Calculated properties

BeZnTe2 (No. 31), uniaxial [001] strain of -2.4% by r2SCAN0 -> computed smallest direct gap 3.380 eV
Zn6HgS6Se (No. 160) by DFT-HSE06 -> computed smallest direct gap 1.911 eV